Calculated properties

| Compound | Case | Theory | Remark | Mean In nearest-neighbour bond length [Å] | Smallest interatomic separation between In and its nearest neighbors (NN) [Å] | Maximum nearest-neighbour distance of In [Å] | In displacement from the substitutional site [Å] | Mean radius R1 of the replaced atom's first coordination shell in the dopant-free host [Å] |
|---|---|---|---|---|---|---|---|---|
| In-substituted GaN (P63mc, Ga-site dopant fraction 2.78%, dopant concentration 1.2×10²¹ cm⁻³) | periodic array of neutral dopants, at the undoped r2SCAN lattice, site symmetry 3m | r2SCAN meta-GGA | not checked against measurements | 2.098 | 2.094 | 2.108 | 0.01 | 1.948 |